polar orthorhombic (space group No. 29) ZrO2 co-substituted with Gd (3.12% of cation sites) and Sc (3.12% of cation sites) plus compensating O-site vacancies (1.56% of O sites), stress-free, one quasi-random Zr30GdScO63 cell, single domain, axis 1 the long one and 3 along the polarization as counted from fluorite / r2SCAN+rVV10 (remark: not checked against measurements) / piezoelectric coefficient d33: -2.5 pm/V / piezoelectric coefficient d31: -1.8 pm/V / piezoelectric coefficient d32: -2.9 pm/V / piezoelectric coefficient d15: -2.5 pm/V / piezoelectric coefficient d24: 9.1 pm/V / film piezoelectric modulus d33,f under substrate clamping, along c: -4.01 pm/V
CCHCHC(C)CCHO* dissociation into CCHCHC(C)C* and HCO* on Ru(0001) / RPBE//rev-vdW-DF2 (remark: not checked against measurements) / ΔE of reaction with adsorbates at infinite separation: 0.22 eV
(0001) face of SiC (4H polytype) bearing one OH per uppermost Si atom, N atom (in C8H25HfN4; bonded to 2 C and Hf) of reacted Hf(NMe2)4 (turned into C8H25HfN4 (with H from the slab, on O)), coverage 1.02 per nm² / HSE06 ΔSCF on r2SCAN+rVV10 geometries (remark: its lab check passed, but had no case like this; an idealized termination; other products may be lower) / N 1s core-electron binding energy (CEBE) from the adsorbate-free substrate's vacuum level on a scale anchored to one measured line: 402.36 eV
gaseous MoCl(NMe2)⁻, sextet, anion of: chloro(dimethylamido)molybdenum / ωB97M-V//ωB97X-D3(BJ) (remark: a ground state's spin is unsure) / ΔE_elec (quartet − sextet): 0.03 eV
InGaZnO4 in the amorphous state, In atom (bonded to 6 O; 2.71 Å from the defect) at interstitial H (charge -1; as H on metal; nearest metals Ga at 1.6 Å, Ga at 2.6 Å, In at 2.7 Å, Zn at 2.9 Å and Ga at 3.0 Å) / HSE06 on r2SCAN geometries (remark: such values missed their lab check, which had only other elements; a learned potential made the glass; usually not the lowest form at this charge) / ¹¹⁵In NMR quadrupolar coupling parameter C_Q: 191 MHz
ZrSiO4 (space group I4_1/amd, no. 141), N-on-O substitution, charge -1, atom: Zr with 1 N at 2.03 Å and 7 O at 2.15 to 2.35 Å, 2.0 Å from the defect / HSE06 ΔSCF on r2SCAN geometries (remark: such values missed their lab check, which had only other elements) / ΔBE(Zr 3d) vs. defect-free bulk: -1.18 eV
isolated Ni⁰–Te⁰ atom pair, lowest electronic state found, relative to the separate atoms / scalar-relativistic LDA (remark: not checked against measurements) / potential energy of interaction with the atoms 0.3 Å apart: 8960.2 eV / potential energy of interaction with the atoms 0.35 Å apart: 6019.7 eV / potential energy of interaction with the atoms 0.4 Å apart: 4215.6 eV / potential energy of interaction with the atoms 0.45 Å apart: 3013.8 eV / potential energy of interaction with the atoms 0.5 Å apart: 2145.4 eV / potential energy of interaction with the atoms 0.6 Å apart: 1147.3 eV
isolated Zn⁰–Re⁰ atom pair, lowest electronic state found / scalar-relativistic r2SCAN / excitation energy from the lowest to the next electron configuration found at 2.2 Å: 0.26 eV / excitation energy from the lowest to the next electron configuration found at 2.4 Å: 0.05 eV / excitation energy from the lowest to the next electron configuration found at 2.6 Å: 0.18 eV
germanium-doped Hf0.5Zr0.5O2 in the polar Pca2_1 phase, Ge on 6.25% of cation sites, (001) film at 0% biaxial strain, one quasi-random Hf15Zr15Ge2O64 cell, single domain, axis 1 the long one and 3 along the polarization as counted from fluorite / DFT-LDA (remark: not checked against measurements) / C11: 360 GPa / C22: 393 GPa / C33: 391 GPa / C23: 139 GPa / C13: 117 GPa / C12: 145 GPa
FSG (SiOF) with 7 at.% F (modeled as Si36F8O68), one Ar atom, at one cell's bottleneck, in a ring of 8 Si and 8 O atoms, centred 1.76 Å from the nearest atom of the undisturbed glass, closest contact Ar to F 2.62 Å, at the transition state / r2SCAN+rVV10 (remark: the glass is a bond-switching model) / ω_harm of the guest (highest mode, fixed host): 200 cm^-1 / 2nd highest harmonic eigenfrequency of the guest with the glass immobilised: 150 cm^-1
silanol-terminated SiO2(101) in the α-cristobalite structure, αOH = 4.9 OH/nm² (single silanols only), reaction O-SiMe3* + HfCl4 → O-HfCl3* + SiMe3Cl (inhibitor's displacement; following O-H* + SiMe3(NMe2) → O-SiMe3* + HNMe2; the grafted Si is bonded to one O of the surface), 1.63 nm² cell / RPBE//r2SCAN+rVV10 (remark: not checked against measurements) / transition-state energy relative to the adsorbed state: 2.63 eV / ETS relative to separated reactants: 2.78 eV / activation energy of the reverse reaction starting from the adsorbed products: 1.98 eV / energetic span of the reaction path, desorption included (largest rise from any state to a later one): 2.78 eV
amorphous In-Ga-Zn oxide (In:Ga:Zn = 2:1:1), O atom (bonded to 3 In and 1 Ga; to 2 In and 1 Ga without the defect; 3.37 Å from the defect) at an O vacancy holding one H (charge -1; as H on metal; the missing O was bonded to 1 In, 1 Ga and 1 Zn; nearest metals In at 2.2 Å, In at 2.6 Å, Ga at 3.3 Å, Zn at 3.6 Å and Ga at 3.8 Å) / r2SCAN meta-GGA (remark: such values missed their lab check; a learned potential made the glass; it may ionize in a larger cell; metals trap two of the electrons, and in HSE06 such forms are almost never as stable as charge +1; includes a lasting rearrangement of the glass) / ¹⁷O C_Q: -3.34 MHz / quadrupolar asymmetry parameter ηQ: 0.75
t-ZrO2:La (P42/nmc) with 12.5% La on the cation sublattice and 3.12% charge-compensating V_O on the O sublattice, clamped to the polar phase's (001) plane at -2% biaxial strain, in its own lowest orientation, one quasi-random Zr28La4O62 cell / DFT-LDA (remark: not checked against measurements) / shortest axis of the pseudocubic unit cell: 4.992 Å / pseudocubic lattice parameter bpc, with apc ≤ bpc ≤ cpc: 5.099 Å / long-axis lattice parameter of the pseudocubic cell: 5.181 Å
B-Ta2O5 (space group C2/c, no. 15), Pb-on-Ta substitution, in the growth that favours it most, with chemical potentials relative to the elements of -2.27 eV for Pb and -8.07 eV for Ta / r2SCAN with HSE06 band edges + a polaron self-interaction correction (remark: not checked against measurements) / E_form at the VBM (q = 0): 3.95 eV
bare Pt(111) slab, reaction Si(nPr)(OMe)3 → C6H15O3Si* + H* (by C-H scission; Si(nPr)(OMe)3 = trimethoxy(propyl)silane), 1.07 nm² cell, gas at 10 Pa / transition-state theory on r2SCAN+rVV10 (remark: this method missed its lab check on sticking probabilities; assumes that the H is carried off; its electronic state is in doubt; with estimated vibrations) / base-10 logarithm of the per-site net rate in s⁻¹ at 150 °C, assuming no competing reactions: 4.3 / base-10 logarithm of the per-site net rate in s⁻¹ at 250 °C, assuming no competing reactions: 4.2 / base-10 logarithm of the per-site net rate in s⁻¹ at 350 °C, assuming no competing reactions: 3.6 / base-10 logarithm of the per-site net rate in s⁻¹ at 450 °C, assuming no competing reactions: 2.8
gas-phase DEA reaction SnFI2 + e⁻ → SnFI⁻ + I / ωB97M-V//ωB97X-D3(BJ) (remark: not checked against measurements) / thermodynamic threshold (T = 0 K): -0.81 eV